First-principles data

Crystal & Space group & Case & Method & Remark & Result \\
\hline
Ca2MgCoRh & #15 & - & DFT-PBEsol & - & Voigt-Reuss-Hill Poisson ratio ν_VRH 0.322; longitudinal acoustic velocity (polycrystalline average) 4.712 km/s; isotropic aggregate VS 2.415 km/s; θD^el 294.0 K \\
SrNiGe2 & #166 & neutral point defect Vac_Ge, 32-atom cell, chemical potentials of the pure elements & PET-OMat-S (machine-learned potential) & - & formation energy 1.3 eV \\
RbLiCdS2 & #119 & neutral point defect Li_Cd, 25-atom host supercell & DFT-r2SCAN & doubtful: the moment doesn't fit the electron count, so bands are partly filled on this k-mesh & total magnetic moment per cell 0.707 μB; max. atomic spin moment ms 0.071 μB \\
BaRhZn2 & R3m & Fe substituting for Rh, 1 in 8 & DFT-PBEsol & - & density of states within about 0.4 eV of the Fermi energy 0.589 states/eV per atom; spin polarization near EF -12.34 %; total magnetic moment per cell 2.23 μB; max. atomic spin moment ms 2.260 μB \\
Ta2NbGa2 & #127 & (100)-oriented surface, 6.8 Å slab & BEEF-vdW & - & density of states within about 0.2 eV of the Fermi energy 0.841 states/eV per atom \\
ordered LaScHf0.5Zr0.5Pt2 & #21 & - & PET-OMat-S (machine-learned potential) & - & isotropic aggregate VS 1.520 km/s; θD^el 179.1 K \\
ordered Sr0.5Ca0.5ZnSn & #156 & (11-20)-oriented surface, 4.7 Å slab & DFT-PBEsol & - & electron affinity 2.9 eV \\
Sr2FeO3 & #71 & - & DFT-PBEsol & doubtful & cell volume per atom 14 A^3/atom \\
ordered BiOCl0.5Br0.5 & #99 & point defect Pb_Bi (site 2 of 2), sublattice concentration 1/8 & PET-OMat-S+D3(BJ) (machine-learned potential) & - & energy of substitution 0.6 eV \\
Al4NPAs2 & #121 & - & GFN1-xTB (tight binding) & - & θD^el 392.2 K \\
Y2Cu4AlGe3 & #115 & - & r2SCAN+SOC & - & density of states within about 0.4 eV of the Fermi energy 0.306 states/eV per atom \\
CoNi3Ge2Si2 & #38 & point defect Ir_Co, sublattice concentration 1/4 & r2SCAN+rVV10 & - & density of states within about 0.4 eV of the Fermi energy 0.217 states/eV per atom \\
ordered Ba0.5Sr0.25Ca0.25S & #65 & - & PET-OMat-S (machine-learned potential) & - & arithmetic mean of the Voigt and Reuss shear moduli 28.16 GPa; Young's modulus (Voigt–Reuss–Hill average) 69.89 GPa; highest Γ-point phonon frequency of the simulation cell 260.2 cm-1; excess enthalpy over a mechanical mixture of Cmmm Sr3CaS4 and Cmmm Ba3CaS4 37.84 meV/atom; Voigt-Reuss-Hill Poisson ratio ν_VRH 0.241; longitudinal acoustic velocity (polycrystalline average) 4.740 km/s \\
Ir2CoZn & - & (110)-oriented film, ca. 8 Å thick, outermost cobalt exchanged for iron & DFT-PBEsol & - & density of states within about 0.2 eV of the Fermi energy 1.020 states/eV per atom; spin polarization near EF -20.20 %; max. atomic spin moment ms 2.766 μB \\
ordered Ga0.6Al0.4P0.2As0.8 & #8 & - & DFT (LDA) & - & hole effective mass (harmonic mean over directions) 0.163 m_0 \\
Y6PtIn2 & #189 & neutral point defect O_i, 27-atom host supercell & DFT-r2SCAN & - & density of states within about 0.4 eV of the Fermi energy 1.068 states/eV per atom \\
InGa5AlSb7 & #8 & neutral point defect Vac_Ga (site 5 of 5), 42-atom cell, chemical potentials of the pure elements & DFT (LDA) & doubtful: it includes the strain energy of another functional's geometry & formation energy 2.4 eV \\
ordered In0.2Al0.8P0.4As0.6 & #44 & (100)-oriented surface, 4.0 Å slab & optB86b-vdW & - & calculated VBM–CBM gap 1.7 eV \\
MgYAl & #189 & - & r2SCAN+SOC & - & E_f -0.4 eV per atom \\
Ac2MnNiO6 & #12 & neutral point defect Vac_Ni, 40-atom host supercell & DFT-HSE06 & - & calculated highest occupied to lowest unoccupied eigenvalue gap 0.000 eV; total magnetic moment per cell 16 μB; max. atomic spin moment ms 3.122 μB \\
La3Rh4Ga2 & #12 & - & DFT-HSE06 & - & density of states within about 0.4 eV of the Fermi energy 0.490 states/eV per atom \\
Ni6InSb & P4/mmm & - & DFT-PBEsol & doubtful: the average over energy may be far from the value at the Fermi level itself, and can even change the other way & density of states within about 0.4 eV of the Fermi energy 0.860 states/eV per atom \\
ordered W0.5Mo0.5Pt2 & #123 & - & r2SCAN+SOC & - & density of states within about 0.2 eV of the Fermi energy 0.606 states/eV per atom \\
Zr2Ti2Cr3N7 & #160 & point defect C_N (site 1 of 7), with 14.3% carbon & PBEsol+DMFT & - & largest paramagnetic-state d-shell local moment at long times 2.701 μB; largest instantaneous d-shell magnetic moment 2.969 μB \\